Calculated properties

FeCo2Rh in I-4m2, on the lattice of FeIr2Rh / v2-sregTM / near-Fermi-level density of states (DOS, window half-width ≈ 0.2 eV): 0.886 states/eV per atom / average v_F: 3.241 10⁵ m/s / near-E_F spin polarization: -59.31 % / maximum site-projected spin moment: 2.956 μB
C12H12S4 in P2_1/c, at a pressure of 2 GPa / SCAN / hole conductivity effective mass (directional harmonic mean): 0.707 m_e
As4 Nb1 Ta1 Ti4 Zr2 in Amm2 / r²SCAN / near-Fermi-level density of states (DOS, window half-width ≈ 0.4 eV): 0.612 states/eV per atom
intermetallic Mo3Au5 in Cmmm / PBEsol / near-Fermi-level density of states (DOS, window half-width ≈ 0.2 eV): 1.178 states/eV per atom